First-principles data

1. 4H-SiC (#186), K-on-C substitution, 4H polytype, hexagonal carbon site, q = +1, 2 unpaired spins, without phonon-carrier scattering, defect density 1e20 cm⁻³: r²SCAN + T-matrix and Boltzmann transport (remark: this method missed its lab check on dopants that give free carriers; the defect's scattering is probably a little low; leaves out scattering by the defect's spin or reorientation) average defect scattering rate of 2 THz phonons from the force-constant difference alone 0.42 ns⁻¹, average defect scattering rate of 3 THz phonons from the force-constant difference alone 2.8 ns⁻¹, average defect scattering rate of 4 THz phonons from the force-constant difference alone 14 ns⁻¹, average defect scattering rate of 6 THz phonons from the force-constant difference alone 330 ns⁻¹, average defect scattering rate of 8 THz phonons from the force-constant difference alone 120 ns⁻¹, average defect scattering rate of 12 THz phonons from the force-constant difference alone 150 ns⁻¹